Calculated properties

PBE0-D3(BJ)//ωB97X-D3(BJ) run on gas-phase reaction Si(CH3)3(NHSi(CH3)3) + Si(OH)(OSiH3)3 → Si(CH3)3(OSi(OSiH3)3) + Si(CH3)3(NH2), second reactant: a molecular model of a lone silanol; surface modeled: silica (remark: not checked against measurements) finished: enthalpic barrier at 298 K from infinitely separated reactants along the singlet reaction path = 46.4 kJ mol⁻¹
r²SCAN-D4//PBE0-D3(BJ) run on gas-phase reaction Al(CH3CH(CH2)CH3)2Cp → Al(CH3CH(CH2)CH3)(CH3)Cp + CH3CHCH2 (remark: the same calculation in ωB97M-V missed its lab check on main-group barriers; a bond opens before this saddle, over an unknown barrier) finished: activation enthalpy at 298 K (one step) = 156.5 kJ mol⁻¹